r2SCAN+rVV10 predicts that the band of the Si-O stretch of OH bonded to Si (mixed with the bend of OH bonded to Si; motion of the slab's own bonds; 6 modes per cell) at the reacting site after the step O-SiMe3* + [AlMe2(OiPr)]2 → O-Al2Me3(OiPr)2* + SiMe4 (earlier: SiMe3(NMe2) binds at O-H and loses NMe2 as HNMe2) on α-cristobalite SiO2(101) with 4.9 single silanols per nm² (1.6 nm² cell) (remark: the product may have lower forms) has a mean length of the stretching bonds of 1.627 Å, a Cartesian force constant between the bond's two atoms (along the bond) of 26.7 eV/Å² and a share of the named motion in the band of 45 %.